Computed values

DFT (r2SCAN) predicts that Mg2Hg5S7 (magnesium mercury sulfide) (R3m) (+1.5% shear strain between [0001] and [1-100]) (remark: without LO-TO splitting) has a highest Γ-point phonon frequency of 376 cm⁻¹. hybrid DFT (HSE06) gives CsIrSe2 (cesium iridium selenide) (P-3m1) (remark: without LO-TO splitting) a highest Γ-point phonon frequency of 224 cm⁻¹. DFT (r2SCAN) gives Sr2AgAuO4 (C2/m) (+0.5% biaxial strain in the (100) plane) (remark: without LO-TO splitting) a highest Γ-point phonon frequency of 549 cm⁻¹. DFT (PBEsol) gives GaBiSbInO6 (R3) (at 2 GPa) (remark: without LO-TO splitting) a highest Γ-point phonon frequency of 650 cm⁻¹.